When an ordered monolayer of the alcohol C12H26O (R-OH → RO* + H*, R = dodecyl, H* on a surface anion) on clean rutile SnO2(110) is calculated with r2SCAN+rVV10 on rev-vdW-DF2 geometries (remark: not checked against measurements; sensitive to the slab's thickness; a small difference, which magnifies errors), the reaction energy per additional molecule as coverage goes from 2.33 to 3.11 nm⁻² (negative if favourable) is -2.4 eV.
We ran rev-vdW-DF2 on an ordered monolayer of the carboxylic acid C12H22O2 (R-COOH → RCOO* + ½ H2, R = undec-10-enyl) on clean Ru(0001) (remark: not checked against measurements; a small difference, which magnifies errors) and found that its reaction energy per additional molecule as coverage goes from 3.97 to 4.54 nm⁻² (negative if favourable) is -2.5 eV and its reaction energy per additional molecule as coverage goes from 4.54 to 5.29 nm⁻² (negative if favourable) is -1.6 eV.
We ran r2SCAN+rVV10 on rev-vdW-DF2 geometries on an ordered monolayer of the alcohol C4H10O (R-OH → RO* + ½ H2, R = butyl) on clean Rh(111) (remark: not checked against measurements; a small difference, which magnifies errors) and found that its reaction energy per additional molecule as coverage goes from 4.02 to 4.60 nm⁻² (negative if favourable) is 0.0 eV and its reaction energy per additional molecule as coverage goes from 4.60 to 5.36 nm⁻² (negative if favourable) is -0.3 eV.
When an ordered monolayer of the carboxylic acid C12H24O3 (R-COOH → RCOO* + ½ H2, R = 11-hydroxyundecyl) on clean Ta(110) is calculated with optB88-vdW on rev-vdW-DF2 geometries (remark: not checked against measurements; a small difference, which magnifies errors; at one density or more, a carboxylate has bent over, and binds through its carbon too), the reaction energy per additional molecule as coverage goes from 3.72 to 4.35 nm⁻² (negative if favourable) is -3.4 eV and the reaction energy per additional molecule as coverage goes from 4.35 to 5.21 nm⁻² (negative if favourable) is -3.8 eV.
When an ordered monolayer of the sulfonic acid C8H18O3S (R-SO3H → RSO3* + H*, R = octyl, H* on a surface anion) on bare tetragonal SrTiO3(001), SrO-ended is calculated with r2SCAN+rVV10 on rev-vdW-DF2 geometries (remark: not checked against measurements; a small difference, which magnifies errors), the reaction energy per additional molecule as coverage goes from 2.20 to 3.30 nm⁻² (negative if favourable) is -3.4 eV and the reaction energy per additional molecule as coverage goes from 3.30 to 4.95 nm⁻² (negative if favourable) is -2.7 eV.
When an ordered monolayer of the sulfonic acid C6H6O3S (R-SO3H → RSO3* + ½ H2, R = phenyl) on clean Au(111) is calculated with optB88-vdW on rev-vdW-DF2 geometries (remark: not checked against measurements; without the herringbone reconstruction; a small difference, which magnifies errors), the reaction energy per additional molecule as coverage goes from 3.43 to 3.92 nm⁻² (negative if favourable) is -1.5 eV and the reaction energy per additional molecule as coverage goes from 3.92 to 4.58 nm⁻² (negative if favourable) is -1.6 eV.
When an ordered monolayer of the carboxylic acid C3H6O2 (R-COOH → RCOO* + ½ H2, R = ethyl) on clean Pt(111) is calculated with r2SCAN+rVV10 on rev-vdW-DF2 geometries (remark: not checked against measurements; a small difference, which magnifies errors), the reaction energy per additional molecule as coverage goes from 3.75 to 4.28 nm⁻² (negative if favourable) is -0.9 eV and the reaction energy per additional molecule as coverage goes from 4.28 to 5.00 nm⁻² (negative if favourable) is -0.8 eV.
We ran optB88-vdW on rev-vdW-DF2 geometries on an ordered monolayer of the carboxylic acid C7HF5O2 (R-COOH → RCOO* + ½ H2, R = pentafluorophenyl) on clean Ni(111) (remark: not checked against measurements; a small difference, which magnifies errors) and found that its reaction energy per additional molecule as coverage goes from 2.75 to 3.21 nm⁻² (negative if favourable) is -2.7 eV and its reaction energy per additional molecule as coverage goes from 3.21 to 3.85 nm⁻² (negative if favourable) is -2.1 eV.
We ran r2SCAN+rVV10 on rev-vdW-DF2 geometries on an ordered monolayer of the sulfonic acid C6H6O3S (R-SO3H → RSO3* + H*, R = phenyl, H* on a surface anion) on uncoated MgO(100) substrate (remark: not checked against measurements; a small difference, which magnifies errors) and found that its reaction energy per additional molecule as coverage goes from 3.25 to 3.79 nm⁻² (negative if favourable) is -3.0 eV and its reaction energy per additional molecule as coverage goes from 3.79 to 4.55 nm⁻² (negative if favourable) is -1.3 eV.
We ran r2SCAN+rVV10 on rev-vdW-DF2 geometries on an ordered monolayer of the amine C18H39N (R-NH2 → RNH2*, R = octadecyl) on uncoated GaN(10-10) substrate (remark: not checked against measurements; a small difference, which magnifies errors; at one density or more, protons moved, so the layer isn't quite the equation's product) and found that its reaction energy per additional molecule as coverage goes from 2.43 to 3.04 nm⁻² (negative if favourable) is -3.8 eV and its reaction energy per additional molecule as coverage goes from 3.04 to 4.06 nm⁻² (negative if favourable) is -3.1 eV.
When an ordered monolayer of the carboxylic acid C5H10O2 (R-COOH → RCOO* + ½ H2, R = butyl) on uncoated TiC(100) substrate is calculated with optB88-vdW on rev-vdW-DF2 geometries (remark: not checked against measurements; a small difference, which magnifies errors), the reaction energy per additional molecule as coverage goes from 3.57 to 4.29 nm⁻² (negative if favourable) is -1.4 eV and the reaction energy per additional molecule as coverage goes from 4.29 to 5.36 nm⁻² (negative if favourable) is -1.4 eV.
When an ordered monolayer of the amine C12H27N (R-NH2 → RNH2*, R = dodecyl) on bare rutile GeO2(110) is calculated with r2SCAN+rVV10 on rev-vdW-DF2 geometries (remark: not checked against measurements; sensitive to the slab's thickness; a small difference, which magnifies errors), the reaction energy per additional molecule as coverage goes from 2.80 to 3.74 nm⁻² (negative if favourable) is -1.7 eV.